Simulation summary

optB88-vdW//rev-vdW-DF2 predicts that the surface reaction TiI* → Ti* + I* on the N/Ti-terminated TiN(100) surface (remark: this method puts whole depositions too far uphill) has a reaction energy E$_{rxn}$, non-interacting separate adsorbates of 0.89 eV.